Simulation summary

At the r2SCAN meta-GGA level, SrSO4 [I-42m] shows a calculated least direct gap of 7.06 eV.